DFT results

tetragonal Hf$_{2}$ZrNi (space group P4/mmm), cobalt incorporated on the nickel sublattice (CoNi), 1/8 substitution | r2SCAN | ΔE$_{sub}$: 0.35 eV
rhombohedral Y$_{3}$Ni$_{8}$Ag (space group R3m), strontium incorporated on the yttrium sublattice (SrY) (next to 12 Ni and 4 Y), 1/9 substitution | PET-MAD-S 1.6 (machine-learned potential) | ΔE$_{sub}$: 1.52 eV
chalcopyrite zinc tin antimonide, chromium incorporated on the tin sublattice (CrSn), 1/8 substitution | HSE06 (remark: doubtful: it includes the strain energy of another functional's geometry) | ΔE$_{sub}$: 1.55 eV
orthorhombic Pd$_{2}$Al (space group Pnma), lithium incorporated on the aluminum sublattice (LiAl), 1/8 substitution | AM05 (remark: doubtful: it includes the strain energy of another functional's geometry) | ΔE$_{sub}$: 1.33 eV
trigonal Pb$_{3}$HfZr$_{2}$O$_{9}$ (space group P3m1), tin incorporated on the lead sublattice (SnPb) (site 3 of 3), 1/9 substitution | PBEsol | ΔE$_{sub}$: 0.04 eV
orthorhombic CuBSe$_{2}$ (space group Pna2$_{1}$), tellurium incorporated on the selenium sublattice (TeSe) (site 1 of 2), 1/16 substitution | MS1 (remark: doubtful: it includes the strain energy of another functional's geometry) | ΔE$_{sub}$: 0.72 eV
triclinic K$_{2}$LiBO$_{3}$ (space group P1), phosphorus incorporated on the oxygen sublattice (PO) (site 3 of 3), 1/18 substitution | r2SCAN | ΔE$_{sub}$: 5.86 eV
tetragonal BaSr$_{2}$AlO$_{4}$F (space group I4/mcm), cadmium incorporated on the strontium sublattice (CdSr), 1/8 substitution | MACE-MPA-0 (machine-learned potential) | ΔE$_{sub}$: 4.26 eV
MgZr4InC2 (space group P-6m2), Si substituting for In, 1 in 4 | SevenNet-0 (machine-learned potential) | ΔE$_{sub}$: 0.24 eV
HfSeTe (space group P3m1), Br substituting for Se (site 1 of 4), 1 in 16 | PET-OMAD-S (machine-learned potential) (remark: doubtful: it includes the strain energy of another functional's geometry) | ΔE$_{sub}$: -0.06 eV
ZnS (space group Cm), Co substituting for Zn (site 2 of 5), 1 in 15 | SevenNet-0 (machine-learned potential) | ΔE$_{sub}$: 1.61 eV
monoclinic SrCa$_{2}$Zn$_{2}$ (space group C2/m), lanthanum incorporated on the strontium sublattice (LaSr), 1/5 substitution | r2SCAN | ΔE$_{sub}$: 0.28 eV
rhombohedral Ga$_{4}$Al$_{2}$PAs$_{5}$ (space group R3), bismuth incorporated on the arsenic sublattice (BiAs) (site 2 of 3), 1/20 substitution | r2SCAN | ΔE$_{sub}$: 1.40 eV
Cs2As3 (space group Fmmm), Pb substituting for As (site 2 of 2), 1 in 18 | PBEsol | ΔE$_{sub}$: 0.83 eV
Ta2NbSi3C6 (space group P3m1), N substituting for C (site 6 of 6), 1 in 24 | PBEsol | ΔE$_{sub}$: -1.51 eV
monoclinic In$_{3}$GaSeS$_{3}$ (space group Pm), tin incorporated on the indium sublattice (SnIn) (next to 1 In and 3 S), 1/12 substitution | r2SCAN (remark: doubtful: the cells may be in different spin or electronic states, so their differences needn't come from the stated change) | ΔE$_{sub}$: 1.51 eV
Ag3NO3Se (space group R3c), Br substituting for Se, 1 in 4 | SCAN+rVV10 (remark: doubtful: it includes the strain energy of another functional's geometry) | ΔE$_{sub}$: 4.56 eV
tetragonal Zr$_{2}$PdNiCu$_{2}$In$_{2}$ (space group P$\bar{4}$m2), cobalt incorporated on the nickel sublattice (CoNi), 1/4 substitution | PBEsol | ΔE$_{sub}$: 0.51 eV
As4Se3 (space group R-3m), Pb substituting for As (3-fold site), 1 in 28 | r2SCAN+D3(BJ) (remark: doubtful: it includes the strain energy of another functional's geometry) | ΔE$_{sub}$: 0.02 eV
triclinic ZnGa$_{4}$Al$_{5}$ (space group P$\bar{1}$), silicon incorporated on the gallium sublattice (SiGa) (site 2 of 2), 1/20 substitution | LDA (remark: doubtful: it includes the strain energy of another functional's geometry) | ΔE$_{sub}$: 0.45 eV
monoclinic ordered PbS$_{0.2}$Te$_{0.8}$ (space group C2/m), bismuth incorporated on the lead sublattice (BiPb) (next to 6 Te), 1/15 substitution | LDA (remark: doubtful: it includes the strain energy of another functional's geometry) | ΔE$_{sub}$: 0.80 eV
orthorhombic Si$_{4}$CGe$_{3}$ (space group Pmm2), boron incorporated on the carbon sublattice (BC), 1/4 substitution | PBEsol | ΔE$_{sub}$: -0.59 eV
monoclinic Pb$_{2}$Sn$_{4}$S$_{3}$Se$_{3}$ (space group P2/m), antimony incorporated on the tin sublattice (SbSn) (site 1 of 2), 1/8 substitution | PET-OMAD-S (machine-learned potential) | ΔE$_{sub}$: 0.80 eV
tetragonal Rb$_{3}$MgH$_{5}$ (space group I4/mcm), sodium incorporated on the rubidium sublattice (NaRb) (8-fold site), 1/12 substitution | HSE06 | ΔE$_{sub}$: 0.30 eV